Simulation summary

r²SCAN+rVV10 gives rhombohedral Ca2BiCl in #166 (gap: HSE06, wavelength: 589, thickness: 500) a calculated Kane energy EP of the lowest direct interband transition of 1.28 eV.